Q: What does a collision-limit estimate on ωB97M-V//PBE0-D3(BJ) give for the gas-phase reaction AlCl2(OEt) → AlCl2 + OEt (remark: not checked against measurements)?
A: The log10 of an upper bound on the high-pressure rate constant in s⁻¹ at 200 °C is -32.8, the log10 of an upper bound on the high-pressure rate constant in s⁻¹ at 300 °C is -23.7 and the log10 of an upper bound on the high-pressure rate constant in s⁻¹ at 400 °C is -17.3.

Q: What does a collision-limit estimate on PBE0-D3(BJ) give for the gas-phase reaction BiI2 → BiI + I (remark: not checked against measurements; spin-orbit coupling is treated only roughly)?
A: The log10 of an upper bound on the high-pressure rate constant in s⁻¹ at 200 °C is -3.1, the log10 of an upper bound on the high-pressure rate constant in s⁻¹ at 300 °C is 0.1 and the log10 of an upper bound on the high-pressure rate constant in s⁻¹ at 400 °C is 2.3.

Q: What does a collision-limit estimate on ωB97M-V//PBE0-D3(BJ) give for the gas-phase reaction [Zn(OEt)2]2 → 2 Zn(OEt)2 (remark: not checked against measurements)?
A: The log10 of an upper bound on the high-pressure rate constant in s⁻¹ at 200 °C is 0.5, the log10 of an upper bound on the high-pressure rate constant in s⁻¹ at 300 °C is 3.8 and the log10 of an upper bound on the high-pressure rate constant in s⁻¹ at 400 °C is 6.2.

Q: What does a collision-limit estimate on ωB97M-V//PBE0-D3(BJ) give for the gas-phase reaction ScCl3(NCMe) → ScCl3 + MeCN (NCMe: acetonitrile) (remark: not checked against measurements)?
A: The log10 of an upper bound on the high-pressure rate constant in s⁻¹ at 200 °C is 2.7, the log10 of an upper bound on the high-pressure rate constant in s⁻¹ at 300 °C is 5.2 and the log10 of an upper bound on the high-pressure rate constant in s⁻¹ at 400 °C is 7.0.

Task: estimate the a collision-limit estimate on ωB97M(2)//PBE0-D3(BJ) result for the gas-phase reaction TaCl4(OEt) → TaCl4 + OEt (remark: not checked against measurements).
Answer: log10 of an upper bound on the high-pressure rate constant in s⁻¹ at 200 °C -24.6, log10 of an upper bound on the high-pressure rate constant in s⁻¹ at 300 °C -16.9 and log10 of an upper bound on the high-pressure rate constant in s⁻¹ at 400 °C -11.4

Task: estimate the a collision-limit estimate on PBE0-D3(BJ) result for the gas-phase reaction Mo(Me-amd)3 → Mo(Me-amd)2 + Me-amd (Me-amd: N,N'-dimethylacetamidinato) (remark: not checked against measurements).
Answer: log10 of an upper bound on the high-pressure rate constant in s⁻¹ at 200 °C -16.6, log10 of an upper bound on the high-pressure rate constant in s⁻¹ at 300 °C -10.2 and log10 of an upper bound on the high-pressure rate constant in s⁻¹ at 400 °C -5.7

Q: What does a collision-limit estimate on PBE0-D3(BJ) give for the gas-phase reaction ZrCl4(SMe2) → ZrCl4 + Me2S (remark: not checked against measurements)?
A: The log10 of an upper bound on the high-pressure rate constant in s⁻¹ at 200 °C is 9.4, the log10 of an upper bound on the high-pressure rate constant in s⁻¹ at 300 °C is 10.8 and the log10 of an upper bound on the high-pressure rate constant in s⁻¹ at 400 °C is 11.8.

Q: What does a collision-limit estimate on ωB97M(2)//PBE0-D3(BJ) give for the gas-phase reaction [AlMe2(OAc)]2 → 2 AlMe2(OAc) (remark: not checked against measurements)?
A: The log10 of an upper bound on the high-pressure rate constant in s⁻¹ at 200 °C is 6.7, the log10 of an upper bound on the high-pressure rate constant in s⁻¹ at 300 °C is 8.9 and the log10 of an upper bound on the high-pressure rate constant in s⁻¹ at 400 °C is 10.4.